DFT results

When randomly distributed substitutional Sn on W sites in W [Im-3m] (3.0 defects per 100 lattice sites, static lattice, directionally averaged) is calculated with LDA + Kubo-Greenwood on PBEsol geometries (remark: spin-orbit coupling, which is left out, would probably raise it), the ρ0 is 24.7 micro-ohm cm and the concentration-normalised residual resistivity of the defects is 8.2 μΩ cm per % of sites.